Simulation summary

RbLaSn2O6 (space group No. 121) by RPBE → computed bandgap 1.7 eV
D019 Ti3Ga (space group P63/mmc), -1.5% uniaxial strain along [11-20] by DFT (r2SCAN) → computed bandgap 0.0 eV